First-principles data

crystal & system & method & remark & segregation energy from a substitutional site in bulk RuAl (negative if bound) (most stable site) [eV] \\
\hline
Mo-for-Al substitution at the Σ5 (210)[001] symmetric tilt grain boundary in RuAl of CsCl type & 1.19 nm² per solute atom & RPBE & not checked against measurements & -0.05 \\